First-principles data

crystal & symmetry & system & theory & remark & E$_{vac}$ − E$_{VBM}$ [eV] & experimental value \\
\hline
α-quartz silicon(IV) oxide & P3$_2$21, #154 & (0001) face, 10.9 Å thick film & PBEsol & - & 8.4 & SiO2 (amorphous): ionisation energy = 9.4 eV \\
lead monoselenide & Cmcm, #63 & two-dimensional (2D) nanosheet, 3 ML & PBEsol & - & 4.5 & - \\
Hf$_2$ZrS$_2$Se$_4$ & Cm, #8 & two-dimensional (2D) nanosheet, 1L nanosheet & rVV10 & - & 5.9 & - \\
ordered PbS$_{0.5}$Se$_{0.5}$ & P4/mmm, #123 & (110) face, 6.0 Å thick film & PBEsol & - & 4.4 & - \\
Sb$_8$Se$_6$Te$_5$S & - & two-dimensional (2D) nanosheet & PBE & doubtful & 4.5 & - \\
ordered Sn$_{0.5}$Ge$_{0.5}$O$_2$ & Cmmm, #65 & (010) face, 6.6 Å thick film & PW91 & - & 7.6 & - \\
KH$_2$N & P4$_2$/ncm, #138 & (100) face, 7.4 Å thick film & r²SCAN & - & 3.4 & - \\
MgZnO2 & P3m1 & (11-20) surface, 6.6 Å film & PBE & - & 5.7 & - \\
scandium sesquiselenide & Pnma, #62 & (010) face, 7.6 Å thick film & r²SCAN & - & 6.5 & - \\
bismuth sulphide & R$\bar{3}$m, #166 & two-dimensional (2D) nanosheet, 1L nanosheet & PBE+D3(BJ) & - & 6.4 & - \\
24H-CdI2 & P3m1 & sheet, 2 layers & PBE+D3(BJ) & - & 6.2 & - \\
WSSe & R3m, #160 & two-dimensional (2D) nanosheet, 2 ML & HSE06@PBE & doubtful & 4.4 & - \\
alpha-zirconium nitride iodide & - & two-dimensional (2D) nanosheet, 1L nanosheet & PBE+D3(BJ) & - & 5.9 & - \\
KCaCO$_3$F & P$\bar{6}$m2, #187 & (11$\bar{2}$0) face, 5.2 Å thick film & HSE06 & - & 6.9 & - \\
NaSnN & P6$_3$mc, #186 & (11$\bar{2}$0) face, 8.3 Å thick film & LDA & - & 3.6 & - \\
PbCdTe2 & Pmn21 & (100) surface, 4.6 Å film & LDA & - & 5.2 & - \\
wurtzite silver monobromide & P6$_3$mc, #186 & (11$\bar{2}$0) face, 4.4 Å thick film & PBE0+D3(BJ) & - & 7.1 & AgBr (Fm-3m): ionisation energy = 6 eV (p-type) \\
Y$_2$CH$_2$ & P$\bar{3}$m1, #164 & (11$\bar{2}$0) face, 7.3 Å thick film & PBEsol & - & 2.4 & - \\
SnF2 & P41212 & (001) surface, 8.5 Å film & PBE & - & 5.9 & - \\
LaY$_3$O$_6$ & P3m1, #156 & (11$\bar{2}$0) face, 3.7 Å thick film & r²SCAN & - & 4.7 & - \\
KO$_3$Br & R3m, #160 & (11$\bar{2}$0) face, 9.1 Å thick film & PBE+D3(BJ) & - & 6.6 & - \\
BiSb$_3$Se$_2$Te$_4$ & - & two-dimensional (2D) nanosheet & LAK & - & 5.1 & - \\
Sc2Sb2Se4TeS & - & sheet & HSE06 & doubtful & 5.2 & - \\
WMo$_2$S$_6$ & - & two-dimensional (2D) nanosheet & LDA & - & 6.2 & - \\